Calculated properties

PbGeTeO<sub>6</sub> (P-6c2, hexagonal) | r²SCAN | harmonic average of the effective mass of holes over crystal directions 0.719 m0 | G<sub>VRH</sub> 48.12 GPa | Young's modulus E in the Hill approximation 126.9 GPa | elastic tensor component C<sub>11</sub> 247.6 GPa | elastic tensor component C<sub>12</sub> 125.2 GPa
cubic perovskite KNiF<sub>3</sub>, -1.5% (001) biaxial strain | r²SCAN (remark: doubtful) | harmonic average of the effective mass of holes over crystal directions 7.362 m0
ZrSn<sub>2</sub>PtS<sub>8</sub> (P3m1, trigonal) | r2SCAN+rVV10 | harmonic average of the effective mass of holes over crystal directions 2.202 m0
C<sub>7</sub>H<sub>11</sub>NO<sub>5</sub> (P-1, triclinic), uniaxial [010] strain of +2%, laterally clamped | r²SCAN (remark: doubtful) | harmonic average of the effective mass of holes over crystal directions 6.820 m0
InB3N4 (Cm) | r2SCAN+rVV10 | harmonic average of the effective mass of holes over crystal directions 0.584 m0 | G<sub>VRH</sub> 58.27 GPa | Young's modulus E in the Hill approximation 155.2 GPa | Poisson's ratio (Voigt–Reuss–Hill average) 0.332 | polycrystalline longitudinal sound velocity 7.450 km s⁻¹
ScGaWO<sub>6</sub> (P-31c, trigonal) | rSCAN (remark: doubtful) | harmonic average of the effective mass of holes over crystal directions 2.645 m0
BaGa<sub>2</sub>B<sub>2</sub>O<sub>7</sub> (Cmcm, orthorhombic) | r²SCAN (remark: doubtful) | harmonic average of the effective mass of holes over crystal directions 2.349 m0
C5P4 (R3c) | rev-vdW-DF2 | harmonic average of the effective mass of holes over crystal directions 1.256 m0 | G<sub>VRH</sub> 4.25 GPa | Young's modulus E in the Hill approximation 10.53 GPa | elastic tensor component C<sub>11</sub> 10.82 GPa | elastic tensor component C<sub>12</sub> 5.65 GPa